Calculated properties

crystal & space group & case & functional & result \\
\hline
tetragonal ordered Ta0.5Nb0.5Co2Al & P4/mmm, #123 & - & DFT-PBEsol & alloy formation enthalpy from the Fm-3m parent compounds NbCo2Al and TaCo2Al -0.272 meV/atom \\
orthorhombic TlBr & - & free-standing 2D crystal, 4 layers & r²SCAN+rVV10 & energy of cleavage 0.39 J m-2 \\
tetragonal TlFr4F5 & I4, #79 & substitutional O impurity at the F site (5-fold site), 1 in 15 & DFT-PBEsol & M_tot per cell 1 μ_B; largest on-site spin moment 0.411 μ_B \\
monoclinic CrCu2Cs2Te4 & C2/m, #12 & - & HSE12s & cell volume per atom 30.8 Å^3/atom \\